In substituting for Hf paired with In substituting for Hf (In_Hf–In_Hf) in monoclinic hafnium dioxide (space group #14) was studied in DFT-HSE06 (remark: shallow levels aren't counted), where its upper limit of the stable charge-state range equals 0 e and its minimum stable charge equals -2 e.